Simulation summary

## isolated system of one neutral gallium atom and one neutral germanium atom, lowest-lying state found, central collision (b = 0), energy in the centre-of-mass frame
scalar-relativistic MP2 results
remark: not checked against measurements
apsis of the collision at 1 eV: 1.793 angstrom
apsis of the collision at 3 eV: 1.684 angstrom
apsis of the collision at 10 eV: 1.486 angstrom
apsis of the collision at 30 eV: 1.258 angstrom
apsis of the collision at 100 eV: 1.004 angstrom
apsis of the collision at 300 eV: 0.798 angstrom

## the gas-phase dissociation BH(NH2)⁺ → BH + NH2⁺
ωB97M-V//ωB97X-D3(BJ) results
remark: not checked against measurements
dissociation energy D_0: 9.34 eV

## (In, Nb) co-doped monoclinic ZrO$_2$ (P21/c) with 12.5% In and 12.5% Nb on the cation sites, no applied stress, one SQS realization with cell contents Zr$_{24}$In$_4$Nb$_4$O$_{64}$
DFT-LDA results
remark: not checked against measurements
energy above the polar orthorhombic phase (Pca2_1): -28.0 meV per formula unit

## the gas-phase dissociative ionization e⁻ + C2HF → CF⁺ + CH + 2 e⁻, parent molecule: fluoroacetylene
ωB97M-V//ωB97X-D3(BJ) results
thermodynamic threshold energy at 0 K: 16.56 eV

## monoclinic gallium(III) oxide, pair made of a H interstitial defect and Be substituting for Ga, charge 0, at a 4-fold site of Ga, Cs symmetry, atom: the defect's H, with 1 O as neighbours
r2SCAN meta-GGA results
H···O distance to the nearest acceptor that the O–H bond points toward: 2.25 angstrom
R(O···O) to the nearest acceptor faced by the O–H group: 3.02 angstrom
angle at H between the donor O and the nearest acceptor (O) that the O-H group faces: 136 degrees

## low-density non-crystalline InGaZnO$_4$ (mass density 4.75 g/cm³), Ga atom (bonded to 4 O at 1.80 to 1.88 Å) (the lower in coupling of 2 such), quenched structure 4, no defects
r2SCAN meta-GGA results
remark: such values missed their lab check; a learned potential made the glass
C_Q (e²qQ/h) of ⁷¹Ga: -18.1 MHz
quadrupole asymmetry parameter η: 0.63

## α-cristobalite SiO$_2$(101) with 4.9 single Si-OH groups per nm², reaction O-WF5* + BEt3 → O-WEtF4* + BEt2F (ligand swap with a co-reactant; following O-H* + WF6 → O-WF5* + HF; the grafted W is bonded to one O of the surface), surface supercell of 1.63 nm²
transition-state theory on rev-vdW-DF2//r2SCAN+rVV10 results
remark: not checked against measurements
log10 of the rate coefficient in s⁻¹ for crossing the barrier out of the adsorbed state at 100 °C: -6.7
log10 of the rate coefficient in s⁻¹ for crossing the barrier out of the adsorbed state at 200 °C: -2.9
log10 of the rate coefficient in s⁻¹ for crossing the barrier out of the adsorbed state at 300 °C: -0.5
log10 of the rate coefficient in s⁻¹ for crossing the barrier out of the adsorbed state at 400 °C: 1.2

## zinc blende gallium(III) phosphide (#216), B substituting for P, BTE-RTA, T = 300 K, q = -2, n$_{def}$ = 1e20 cm⁻³, carrier-phonon scattering not included
HSE06 (partly with r2SCAN force constants) + T-matrix and Boltzmann transport results
remark: the same calculation in r2SCAN missed its lab check on dopants that give free carriers; the defect's scattering is probably a little low
phonon frequency at 50% thermal conductivity accumulation: 1.9 THz
phonon mean free path (MFP) at which cumulative κ reaches 50% of the total: 900 nm

## reaction Rh(cod)Cp(g) + 1/2 CH3CH(CH3)OH(g) → Rh(s) + cod(g) + CpH(g) + 1/2 CH3C(CH3)O(g), cod: 1,5-cyclooctadiene
ωB97M-V with measured sublimation enthalpies results
remark: this method missed its lab check
enthalpy of reaction at 298 K: 0.10 eV

## bulk SnO$_2$ (P42/mnm) in which Br substitutes for 2.08 mol% of the O (dopant density 1.1×10²¹ cm⁻³), periodic array of neutral dopants, at the undoped r2SCAN lattice, site symmetry m, no spin-orbit coupling
TASK on r2SCAN geometries results
remark: the same calculation in HSE06 missed its lab check; another form is close in energy, and other methods may prefer it
calculated E$_g$(charged) − E$_g$(neutral) for the undoped host with as many extra electrons in jellium: -0.021 eV
optical gap widening in a charged cell of the undoped host with as many extra electrons and a uniform positive background: 1.390 eV
optical effective mass m*$_{opt}$ of the dopant-free host with as many extra electrons and a uniform neutralizing background: 0.412 m_0
unscreened ω$_p$ of the jellium-compensated pristine host at equal electron concentration: 1.96 eV

## a Ga dangling bond (backed by three N) with added OH near the interface of Al2O3 on Al0.25Ga0.75N(0001), 0.8 Å into the Al0.25Ga0.75N from interface 1, the Ga face, (0001), of Al0.25Ga0.75N against Al2O3
HSE06 hybrid DFT results
remark: one site in one model; the site was built around H, so may be tight; a lower structure may be missing; the passivant also bonds to other atoms; not checked against measurements
E$_B$ vs. free OH radical, positive if bound, constant charge 0: 4.32 eV
binding energy (positive if bound) relative to a free OH radical (Fermi level at the VBM of Al0.25Ga0.75N): 1.33 eV
binding energy (positive if bound) relative to a free OH radical (Fermi level at mid-gap of Al0.25Ga0.75N): 3.19 eV
binding energy (positive if bound) relative to a free OH radical (Fermi level at the CBM of Al0.25Ga0.75N): 4.03 eV

## MoBr$_2$ + H → MoBr + HBr reaction with all species adsorbed on Mo(110)
optB88-vdW//rev-vdW-DF2 results
remark: the same calculation in rev-vdW-DF2 missed its lab check; probably too high; only an estimate, as no saddle converged; the top lies below the separated reactants or products
barrier height from the separately adsorbed reactants: 2.31 eV